Calculated properties

| compound | symmetry | case | theory | calculated E<sub>g</sub> [eV] |
|---|---|---|---|---|
| (100)-oriented MgRb<sub>2</sub>Cl<sub>2</sub>I<sub>2</sub> surface | I4/mmm | 10.2 Å slab | HISS+SOC | 4.52 |
| Sn<sub>6</sub>Au<sub>2</sub>Pd | - | (100)-oriented slab, ≈10-Å-thick layer, indices in the ordered crystal's lattice basis | PBEsol | 0.00 |